α-quartz SiO₂(0001) (9.7 geminal silanols nm⁻²), band of the antisymmetric Si-O stretch of O bonded to two Si (one mode per cell) at the reacting site after the step O-H* + SiMe3(NMe2) → O-SiMe3* + HNMe2, simulation cell of 1.4 nm² by rev-vdW-DF2 (remark: the product may have lower forms) => average length of the bonds undergoing the stretching vibration 1.657 Å
clean (2 × 1) Si(001) surface, band of the As-H stretch of AsH2 bonded to Si (the higher in wavenumber of 2 such; one mode per cell) at the reacting site after the step AsH3(g) → AsH2* + H* (at the two atoms of one dimer (bare Si and bare Sn)), simulation cell of 2.4 nm² by GGA-PBEsol (remark: the product may have lower forms) => average length of the bonds undergoing the stretching vibration 1.537 Å
InGaZnO₄ (amorphous, surface OH: 6.9 nm⁻²), band of the Ga-F stretch of F bonded to Ga and W (mixed with the Zn-O stretch of OH bonded to two Zn; one mode per cell) at the reacting site before the step O-H* + O-WF5* → (O)2WF4* + HF (earlier: WF6 binds at O-H and loses F as HF), simulation cell of 1.2 nm² by rev-vdW-DF2 (remark: one small patch, and a learned potential made the glass) => average length of the bonds undergoing the stretching vibration 1.968 Å
adsorbate-free Ge(100) with tilted dimers in a p(2×2) arrangement, band of the antisymmetric C-H stretch of CH3 bonded to N (the higher in wavenumber of 2 such; 6 modes per cell) at the reacting site after the step Hf(NEtMe)4 → Hf(NEtMe)3* + NEtMe*, simulation cell of 1.3 nm² by rev-vdW-DF2 (remark: the product may have lower forms) => average length of the bonds undergoing the stretching vibration 1.103 Å